Computed values

Q: What does r²SCAN on r²SCAN+rVV10 geometries give for a surface As atom (bonded to 3 In, and to Mo of the adsorbate; 0.4 Å below the adsorbate-free surface's top heavy atom) beside the adsorbed product of the step MoO2Cl2 → MoO2Cl* + Cl* on bare InAs(110) (coverage 0.64 per nm²) (remark: the product may have lower forms)?
A: The atoms-in-molecules (AIM) charge on As in the ground state is -0.74 e and the q_Bader(As) with the core hole (hole charge included) is -0.77 e.